Computed values

r²SCAN predicts that cadmium(II) telluride in F-43m (stretched along [210], otherwise unconstrained) has a length of the most stretched Cd–Te bond at 12.5% tensile strain of 2.923 Å, a length of the most stretched Cd–Te bond at 15% tensile strain of 2.949 Å, a length of the most stretched Cd–Te bond at 17.5% tensile strain of 2.978 Å, a length of the most stretched Cd–Te bond at 20% tensile strain of 3.008 Å, a length of the most stretched Cd–Te bond at 22.5% tensile strain of 3.034 Å and a length of the most stretched Cd–Te bond at 25% tensile strain of 3.064 Å.